Y6MgZn5 (Immm); DFT-r2SCAN; imaginary part of the interband dielectric function at 3 eV 13; imaginary part of the interband dielectric function at 5 eV 4.3
BaP2Rh2 (C2/c, no. 15); DFT-r2SCAN; imaginary part of the interband dielectric function at 0.5 eV 35; imaginary part of the interband dielectric function at 0.75 eV 28; imaginary part of the interband dielectric function at 1 eV 26; imaginary part of the interband dielectric function at 1.25 eV 27; imaginary part of the interband dielectric function at 1.5 eV 23; imaginary part of the interband dielectric function at 2 eV 14
Ta14WZr (Cmmm, no. 65); DFT-r2SCAN; imaginary part of the interband dielectric function at 3 eV 15; imaginary part of the interband dielectric function at 5 eV 14
Y3C5 (P4/mmm); DFT-r2SCAN; imaginary part of the interband dielectric function at 3 eV 4.0; imaginary part of the interband dielectric function at 5 eV 6.0
ClMnO3Sr2 (P4/nmm, no. 129); r²SCAN+U; imaginary part of the interband dielectric function at 0.5 eV 3.3; imaginary part of the interband dielectric function at 0.75 eV 2.0; imaginary part of the interband dielectric function at 1 eV 1.9; imaginary part of the interband dielectric function at 1.25 eV 2.2; imaginary part of the interband dielectric function at 1.5 eV 1.1; imaginary part of the interband dielectric function at 2 eV 0.93
YZrGa3 (Cmcm); DFT-r2SCAN; imaginary part of the interband dielectric function at 3 eV 12; imaginary part of the interband dielectric function at 5 eV 10
Au2BaBi2 (P4/nmm, no. 129); r²SCAN+rVV10; imaginary part of the interband dielectric function at 3 eV 14; imaginary part of the interband dielectric function at 5 eV 7.1
As2BaIn2 (P6_3/mmc, no. 194); r²SCAN+rVV10; imaginary part of the interband dielectric function at 3 eV 23; imaginary part of the interband dielectric function at 5 eV 8.8
La2Pt4ScSn3 (P-4m2, no. 115); DFT-r2SCAN; imaginary part of the interband dielectric function at 3 eV 10; imaginary part of the interband dielectric function at 5 eV 8.2
Nb2NiPd (P4/mmm, no. 123); DFT-r2SCAN; imaginary part of the interband dielectric function at 3 eV 16; imaginary part of the interband dielectric function at 5 eV 12
AuGe4Ni2 (R-3m, no. 166); DFT-r2SCAN; imaginary part of the interband dielectric function at 0.5 eV 63; imaginary part of the interband dielectric function at 0.75 eV 41; imaginary part of the interband dielectric function at 1 eV 28; imaginary part of the interband dielectric function at 1.25 eV 30; imaginary part of the interband dielectric function at 1.5 eV 30; imaginary part of the interband dielectric function at 2 eV 24
Ge4Ni3RuY2 (P-4m2, no. 115); DFT-r2SCAN; imaginary part of the interband dielectric function at 3 eV 11; imaginary part of the interband dielectric function at 5 eV 9.7
Hf2PtZn (P4/mmm, no. 123); DFT-r2SCAN; imaginary part of the interband dielectric function at 3 eV 11; imaginary part of the interband dielectric function at 5 eV 12
C15 MgZn2 (Fd-3m, no. 227); DFT-r2SCAN; imaginary part of the interband dielectric function at 3 eV 9.5; imaginary part of the interband dielectric function at 5 eV 1.8
InBi5 (Cmmm); r²SCAN+rVV10; imaginary part of the interband dielectric function at 3 eV 13; imaginary part of the interband dielectric function at 5 eV 2.9
AlIrSr (Pbcm, no. 57); DFT-r2SCAN; imaginary part of the interband dielectric function at 3 eV 9.3; imaginary part of the interband dielectric function at 5 eV 4.8
Nb2C (Pnma); DFT-r2SCAN; imaginary part of the interband dielectric function at 0.5 eV 58; imaginary part of the interband dielectric function at 0.75 eV 47; imaginary part of the interband dielectric function at 1 eV 39; imaginary part of the interband dielectric function at 1.25 eV 32; imaginary part of the interband dielectric function at 1.5 eV 30; imaginary part of the interband dielectric function at 2 eV 24
Ba3Cu2Ga2 (C2/m); DFT-r2SCAN; imaginary part of the interband dielectric function at 0.5 eV 46; imaginary part of the interband dielectric function at 0.75 eV 36; imaginary part of the interband dielectric function at 1 eV 28; imaginary part of the interband dielectric function at 1.25 eV 25; imaginary part of the interband dielectric function at 1.5 eV 19; imaginary part of the interband dielectric function at 2 eV 14
SrAg2Zn10 (Fmmm); DFT-r2SCAN; imaginary part of the interband dielectric function at 3 eV 9.4; imaginary part of the interband dielectric function at 5 eV 3.4
Ba3Zn11 (Immm, no. 71); DFT-r2SCAN; imaginary part of the interband dielectric function at 3 eV 12; imaginary part of the interband dielectric function at 5 eV 4.4
Ni4YZn2 (I4/mmm, no. 139); DFT-r2SCAN; imaginary part of the interband dielectric function at 0.5 eV 64; imaginary part of the interband dielectric function at 0.75 eV 53; imaginary part of the interband dielectric function at 1 eV 46; imaginary part of the interband dielectric function at 1.25 eV 38; imaginary part of the interband dielectric function at 1.5 eV 31; imaginary part of the interband dielectric function at 2 eV 22
ordered Hf0.5Ti2.5Mn2 (P4/mmm, no. 123); DFT-r2SCAN; imaginary part of the interband dielectric function at 0.5 eV 81; imaginary part of the interband dielectric function at 0.75 eV 51; imaginary part of the interband dielectric function at 1 eV 37; imaginary part of the interband dielectric function at 1.25 eV 29; imaginary part of the interband dielectric function at 1.5 eV 22; imaginary part of the interband dielectric function at 2 eV 17
OSn3Ti5 (P6_3/mcm, no. 193); DFT-r2SCAN; imaginary part of the interband dielectric function at 3 eV 12; imaginary part of the interband dielectric function at 5 eV 9.6
Ba3Mg4Au4 (I-43m); DFT-r2SCAN; imaginary part of the interband dielectric function at 0.5 eV 73; imaginary part of the interband dielectric function at 0.75 eV 40; imaginary part of the interband dielectric function at 1 eV 32; imaginary part of the interband dielectric function at 1.25 eV 25; imaginary part of the interband dielectric function at 1.5 eV 19; imaginary part of the interband dielectric function at 2 eV 10
AlBaGa2Mg (I-4m2, no. 119); DFT-r2SCAN; imaginary part of the interband dielectric function at 3 eV 16; imaginary part of the interband dielectric function at 5 eV 5.3
Cu2NbTi2Zn5 (P4/mbm, no. 127); DFT-r2SCAN; imaginary part of the interband dielectric function at 0.5 eV 47; imaginary part of the interband dielectric function at 0.75 eV 47; imaginary part of the interband dielectric function at 1 eV 44; imaginary part of the interband dielectric function at 1.25 eV 37; imaginary part of the interband dielectric function at 1.5 eV 30; imaginary part of the interband dielectric function at 2 eV 25
Al3Ni2Rh (P4/mmm, no. 123); DFT-r2SCAN; imaginary part of the interband dielectric function at 3 eV 8.3; imaginary part of the interband dielectric function at 5 eV 7.7
Au4Ba2GaIn2 (I4/mmm, no. 139); DFT-r2SCAN; imaginary part of the interband dielectric function at 3 eV 9.2; imaginary part of the interband dielectric function at 5 eV 4.9
Nb5As4 (I4/m); DFT-r2SCAN; imaginary part of the interband dielectric function at 0.5 eV 64; imaginary part of the interband dielectric function at 0.75 eV 41; imaginary part of the interband dielectric function at 1 eV 33; imaginary part of the interband dielectric function at 1.25 eV 31; imaginary part of the interband dielectric function at 1.5 eV 25; imaginary part of the interband dielectric function at 2 eV 19
B4CoZr (Pbam, no. 55); DFT-r2SCAN; imaginary part of the interband dielectric function at 3 eV 13; imaginary part of the interband dielectric function at 5 eV 12
FeMnTaTi (F-43m, no. 216); DFT-r2SCAN; imaginary part of the interband dielectric function at 0.5 eV 22; imaginary part of the interband dielectric function at 0.75 eV 14; imaginary part of the interband dielectric function at 1 eV 14; imaginary part of the interband dielectric function at 1.25 eV 19; imaginary part of the interband dielectric function at 1.5 eV 25; imaginary part of the interband dielectric function at 2 eV 34
As3CaFe5 (P2_1/m, no. 11); DFT-r2SCAN; imaginary part of the interband dielectric function at 0.5 eV 32; imaginary part of the interband dielectric function at 0.75 eV 31; imaginary part of the interband dielectric function at 1 eV 26; imaginary part of the interband dielectric function at 1.25 eV 24; imaginary part of the interband dielectric function at 1.5 eV 22; imaginary part of the interband dielectric function at 2 eV 17